Within PBEsol, TaMn2 (space group P63/mmc) (-3% biaxial strain in the (10-10) plane) is found to have an electronic DOS in a window of about ±0.4 eV centered on the Fermi energy of 1.358 states/eV per atom, a largest local magnetic moment (spin contribution) of 0.001 Bohr magnetons, an E_strained − E_unstrained of 29.59 meV atom⁻¹ and a mean in-plane stress (negative in compression) of -12.95 GPa. Within r2SCAN, SiSn (space group No. 164) is found to have an electronic DOS in a window of about ±0.2 eV centered on the Fermi energy of 0.260 states/eV per atom. Within SevenNet-l3i5 (machine-learned potential), VWTa₂P₄ (space group No. 156) is found to have a second-order elastic constant C44 of 141.1 GPa. Zn2SSe (space group P3m1) (-0.75% uniaxial strain along [0001]) was studied in PBEsol, where its calculated lowest direct bandgap equals 1.502 eV.